Compound & Symmetry & Case & Theory & Result \\
\hline
rhombohedral Cl6 Cu2 In1 Tl1 & R-3, No. 148 & lead-for-indium substitution, 1-in-4 replacement & PBE0 & calculated maximum bandgap in the neighbourhood of the Fermi energy 2.631 eV; total magnetization of the cell 1 μB; largest on-site spin moment 0.118 μB \\
NpSe & Fm-3m & (110) surface, 10.1 Å film & DFT (LDA) & calculated bandgap 0.00 eV \\
orthorhombic silicon diphosphide & Pnma, No. 62 & isolated sheet, 3 monolayers & r2SCAN+D3(BJ) & hole effective mass (harmonic mean over directions) 0.873 m₀ \\
tetragonal Bi2 Ir1 Sc4 & I4/mcm, No. 140 & - & MACE-MPA-0 (machine-learned potential) & lowest Γ-point phonon frequency excluding acoustic modes (imaginary reported as negative) 50.76 cm⁻¹ \\